Simulation summary

Task: estimate the r2SCAN result for a Ga atom (bonded to 4 O; 3.39 Å from the defect) at an O vacancy (charge +2; the missing O was bonded to 2 In and 2 Zn; nearest metals In at 2.0 Å, Zn at 2.2 Å, Zn at 2.3 Å, Ga at 3.4 Å and Ga at 3.8 Å) in low-density a-InGaZnO<sub>4</sub> model with ρ = 5.24 g·cm⁻³ (remark: such values missed their lab check; a learned potential made the glass; includes a lasting rearrangement of the glass).
Answer: nuclear quadrupole coupling constant C_Q of ⁷¹Ga 25.2 MHz and η<sub>Q</sub> 0.03